Calculations on the dissociation of SnCl$_3$(OH)⁺ into SnCl$_3$ and OH⁺ in the gas phase with ωB97M-V//ωB97X-D3(BJ) (remark: not checked against measurements) yield a fragmentation energy at 0 K of 5.49 eV.

Calculations on the gas-phase dissociation Sb(iPr)Cl2⁻ → SbCl2⁻ + iPr with ωB97M-V//ωB97X-D3(BJ) (remark: not checked against measurements; a ground state's spin is unsure) yield a fragmentation energy at 0 K of 1.98 eV.

With ωB97M-V//ωB97X-D3(BJ), we obtain for the reaction OsI⁺(g) → Os(g) + I⁺(g) (remark: not checked against measurements; includes a large, rough spin-orbit shift) a fragmentation energy at 0 K of 4.40 eV.

With ωB97M-V//ωB97X-D3(BJ), we obtain for the gas-phase reaction SiHF$_2$Cl⁻ → SiF$_2$Cl⁻ + H (remark: not checked against measurements; the ion is at best metastable) a fragmentation energy at 0 K of 1.20 eV.

With ωB97M-V//ωB97X-D3(BJ), we obtain for the gas-phase dissociation SnMe(NMe2)2⁺ → SnMe(NMe2)⁺ + NMe2 (remark: not checked against measurements) a fragmentation energy at 0 K of 2.45 eV.

Calculations on the gas-phase dissociation GaF3(PMe3)⁻ (in loosely held pieces) → GaF2(PMe3) + F⁻ with ωB97M-V//ωB97X-D3(BJ) (remark: not checked against measurements) yield a fragmentation energy at 0 K of 2.84 eV.

Calculations on formation of the H⁺ fragment ion from gaseous BH(OH)⁺ by neutral loss of B(OH) with ωB97M-V//ωB97X-D3(BJ) (remark: not checked against measurements) yield a fragmentation energy at 0 K of 8.85 eV.

With ωB97M-V//ωB97X-D3(BJ), we obtain for the gas-phase dissociation SnCl3(NEtMe)⁺ → SnCl2(NEtMe) + Cl⁺ (remark: not checked against measurements; the ion is at best metastable) a fragmentation energy at 0 K of 8.10 eV.

With ωB97M-V//ωB97X-D3(BJ), we obtain for the gas-phase dissociation C3F8⁻ (much stretched) → i-C3F7 + F⁻ (parent molecule: octafluoropropane) (remark: not checked against measurements; the ion is at best metastable) a fragmentation energy at 0 K of 1.54 eV.

With ωB97M-V//ωB97X-D3(BJ), we obtain for the gas-phase reaction InOF⁻ → InO + F⁻ (remark: not checked against measurements) a fragmentation energy at 0 K of 2.60 eV.

With ωB97M-V//ωB97X-D3(BJ), we obtain for the gas-phase dissociation WO2(OH)⁻ → WO2 + OH⁻ (remark: not checked against measurements; spin-contaminated) a fragmentation energy at 0 K of 5.83 eV.

With ωB97M-V//ωB97X-D3(BJ), we obtain for the gas-phase reaction ZrCl$_4$(NH$_3$)⁻ → ZrCl$_3$(NH$_3$)⁻ + Cl (remark: not checked against measurements) a fragmentation energy at 0 K of 5.16 eV.

Calculations on the gas-phase dissociation Si(OH)(OMe)3⁺ → Si(OH)(OMe)2 + OCH3⁺ (rearranged) with ωB97M-V//ωB97X-D3(BJ) (remark: not checked against measurements) yield a fragmentation energy at 0 K of 2.83 eV.

Calculations on the gas-phase dissociation HfCl(NMe2)2⁺ → Hf(NMe2)2⁺ + Cl with ωB97M-V//ωB97X-D3(BJ) (remark: not checked against measurements) yield a fragmentation energy at 0 K of 5.05 eV.

Calculations on the gas-phase dissociation Zr(OtBu)⁻ → Zr + OtBu⁻ with ωB97M-V//ωB97X-D3(BJ) (remark: not checked against measurements; an atom's spin-orbit lowering may be too small) yield a fragmentation energy at 0 K of 3.44 eV.

With ωB97M-V//ωB97X-D3(BJ), we obtain for the removal of one neutral hydrogen atom from a free, rearranged RuH$_2$(CO)$_4$⁺ ion to leave RuH(CO)$_4$⁺ (remark: not checked against measurements) a fragmentation energy at 0 K of 1.89 eV.